DFT results

RuSe2 (space group P21/m) was studied in r2SCAN+rVV10, where its net magnetization equals 0.0 μ_B/atom.
Within r2SCAN, Sc6Ni3P4S2 (space group Cmcm) is found to have a calculated density of 4.36 g/cm^3, a formation energy with respect to competing phases of 2 meV atom⁻¹, a cohesive energy of the solid of 5.41 eV/atom and a DOS at the Fermi level of 0.41 per eV per atom.
Magnéli phase V$_6$O$_{11}$ was studied in r2SCAN+U, where its maximum on-site magnetic moment equals 1.40 Bohr magnetons, its magnetisation μ$_{0M}$ equals 0.54 T and its E(lowest non-FM order) − E(FM) equals 5 meV per magnetic atom.
Within r2SCAN, Fe1 Sb3 Ti5 (space group P6$_3$/mcm, no. 193) is found to have a maximum on-site magnetic moment of 2.51 Bohr magnetons, a magnetisation μ$_{0M}$ of 0.09 T, a magnitude of the spin polarization at the Fermi level of 35 % and an E(lowest non-FM order) − E(FM) of 20.8 meV per magnetic atom.
Within PBEsol+DMFT at 600 K with a fixed double counting, Ga8 Mn2 Pd1 (space group P4/mmm, no. 123) (double counting: fixed, bands: pbesol, kelvin: 600) is found to have a smaller of the magnetic-ion shares of the valence and conduction band edge states in DMFT, taken as 0 when no gap exists or a wide band sets it of 0.00 %.
NiVTe2 (space group Pmna) was studied in LDA, where its cell volume per atom equals 20 Å³ per atom.
Ir2SiO7 (space group P21) was studied in r2SCAN, where its net magnetization equals 0.0 μ_B/atom.
The (310) surface of Ti3NbFe8Sn4 (space group Pm-3m) was studied in r2SCAN, where its surface energy per unit area equals 1.8 J/m^2.